1. hexagonal LaAuSn in P-62m: DFT (r2SCAN) E_f -0.83 eV/atom
2. Li3Sb5O13 in R3: DFT (r2SCAN) E_f -1.70 eV/atom
3. Li2MnF6 in I-42d: DFT (r2SCAN) E_f -2.83 eV/atom
4. hexagonal Ni₄SiB in P-6: DFT-PBEsol E_f -0.47 eV/atom